formula	space group	case	method	remark	result	experiment
CaLa₂Mg intermetallic	P4/mmm	-	HSE	-	density of states N(E) averaged over approximately E_F ± 0.2 eV 0.660 states/eV per atom; Fermi velocity averaged over the Fermi surface 3.150 10⁵ m/s	-
ZrTiPd	P4/nmm	-	LDA	-	density of states N(E) averaged over approximately E_F ± 0.2 eV 0.889 states/eV per atom	-
SrMgAu2	P4/mmm	on the lattice of CaMgAu2	HSE	-	density of states N(E) averaged over approximately E_F ± 0.2 eV 0.385 states/eV per atom	-
YSi2	I4/mmm	-	GGA-PBEsol	-	density of states N(E) averaged over approximately E_F ± 0.2 eV 0.387 states/eV per atom; Fermi velocity averaged over the Fermi surface 7.367 10⁵ m/s	-
MgPd₃Co₂ intermetallic	P3̄m1	-	LDA (VWN)	-	density of states N(E) averaged over approximately E_F ± 0.2 eV 1.403 states/eV per atom; spin polarization around the Fermi energy -82.56 %; largest single-site spin moment (m_max) 1.886 μ_B	-
CaYIrRh₃ intermetallic	R3m	+2.4% [0001]/[11̄00] shear strain	GGA-PBEsol	-	density of states N(E) averaged over approximately E_F ± 0.2 eV 0.833 states/eV per atom; energy relative to the unstrained structure 1.848 meV/atom; shear stress component 1.407 GPa	-
titanium niobium molybdenum silicide Ti₃NbMoSi₃	P4mm	-	HSE12s	-	density of states N(E) averaged over approximately E_F ± 0.2 eV 0.474 states/eV per atom	-
Pd2AuIn2	P3m1	-	HSE	-	density of states N(E) averaged over approximately E_F ± 0.2 eV 0.342 states/eV per atom	-
AuSn intermetallic	P2₁/m	-	rev-vdW-DF2	-	density of states N(E) averaged over approximately E_F ± 0.2 eV 0.419 states/eV per atom; Fermi velocity averaged over the Fermi surface 9.863 10⁵ m/s	-
nickel disilicide	Fm3̄m	biaxially strained by +0.75% in the (110) plane	GGA-PBEsol	-	density of states N(E) averaged over approximately E_F ± 0.2 eV 0.301 states/eV per atom; Fermi velocity averaged over the Fermi surface 6.604 10⁵ m/s; energy relative to the unstrained structure 1.062 meV/atom; average in-plane normal stress (+ tensile, − compressive) 1.781 GPa	-
titanium molybdenum germanide Ti₃MoGe₂	P3̄m1	-	r²SCAN	-	density of states N(E) averaged over approximately E_F ± 0.2 eV 0.680 states/eV per atom; unscreened plasma energy averaged over polarisation directions 3.440 eV; ħω_p,ab 2.873 eV; Drude plasma frequency for light polarized along c 4.359 eV; direction-averaged ρλ 13.53 10⁻¹⁶ Ω m²; ρλ perpendicular to the c-axis 16.78 10⁻¹⁶ Ω m²	-
Hf3TiC4	P4/mmm	-	HSE	-	density of states N(E) averaged over approximately E_F ± 0.2 eV 0.083 states/eV per atom	-
BaCuSn intermetallic	P6̄m2	cell parameters taken from BaAuSn	WC	-	density of states N(E) averaged over approximately E_F ± 0.2 eV 0.761 states/eV per atom; Fermi velocity averaged over the Fermi surface 3.798 10⁵ m/s	-
InTi₄O₂S	P6̄m2	cell parameters taken from Ti₄InN₂S	HSE	-	density of states N(E) averaged over approximately E_F ± 0.2 eV 0.552 states/eV per atom	-
HfW intermetallic	Fd3̄m	-	OFR2	-	density of states N(E) averaged over approximately E_F ± 0.2 eV 1.081 states/eV per atom; Fermi velocity averaged over the Fermi surface 5.451 10⁵ m/s	-
ZnLa₂ intermetallic	P4/mmm	-	r²SCAN	-	density of states N(E) averaged over approximately E_F ± 0.2 eV 1.148 states/eV per atom; unscreened plasma energy averaged over polarisation directions 3.595 eV; ħω_p,ab 3.913 eV; Drude plasma frequency for light polarized along c 2.854 eV; direction-averaged ρλ 16.05 10⁻¹⁶ Ω m²; ρλ perpendicular to the c-axis 13.54 10⁻¹⁶ Ω m²	-
CoIn₄ intermetallic	Pm3̄m	-	r²SCAN	-	density of states N(E) averaged over approximately E_F ± 0.2 eV 0.414 states/eV per atom	-
silver niobium boride AgNb₂B₆	P6/mmm	-	r²SCAN	-	density of states N(E) averaged over approximately E_F ± 0.2 eV 0.309 states/eV per atom	-
MnP-type nickel monosilicide	Pnma	-	r²SCAN	-	density of states N(E) averaged over approximately E_F ± 0.2 eV 0.264 states/eV per atom	-
Y₂LaNO₂	P3̄m1	-	r²SCAN	doubtful: the average over energy may be far from the value at the Fermi level itself, and can even change the other way	density of states N(E) averaged over approximately E_F ± 0.2 eV 0.191 states/eV per atom	-
AgTeF₆	Fm3̄m	biaxially strained by +1.6% in the (111) plane	MS-B86bl	-	density of states N(E) averaged over approximately E_F ± 0.2 eV 0.189 states/eV per atom; energy relative to the unstrained structure 0.448 meV/atom; average in-plane normal stress (+ tensile, − compressive) 0.351 GPa	-
B2 FeCo	Pm3̄m	-	HISS	-	density of states N(E) averaged over approximately E_F ± 0.2 eV 0.117 states/eV per atom; spin polarization around the Fermi energy 92.35 %; largest single-site spin moment (m_max) 3.415 μ_B	ordered moment 3 μB (B2, for Fe, ordered alloy, approximate value, polarised neutron diffraction)
GdYIr3Ga	R3m	at 4 GPa	PBEsol+U	-	density of states N(E) averaged over approximately E_F ± 0.2 eV 0.545 states/eV per atom; spin polarization around the Fermi energy 2.68 %; largest single-site spin moment (m_max) 6.918 μ_B	-
ordered V₂CS₀.₅Se₀.₅	P6̄m2	-	LDA	-	density of states N(E) averaged over approximately E_F ± 0.2 eV 0.641 states/eV per atom	-